1. the gas-phase reaction MoOCl4 + Si(O)(OSiH3)2 → MoO(OSiCl(OSiH3)2)Cl3, second reactant: a molecular model of a silanone, which is an Si=O; surface modeled: silica: PW6B95-D3(BJ)//ωB97X-D3(BJ) (remark: not checked against measurements; the new group bends back onto the metal, which a surface may not allow) ΔH_r(T = 298 K) -306.7 kJ/mol
2. the gas-phase dissociation In(OAc)⁻ → In⁻ + OAc: ωB97M-V//ωB97X-D3(BJ) (remark: not checked against measurements; an atom's spin-orbit lowering may be too small) dissociation energy at 0 K 4.37 eV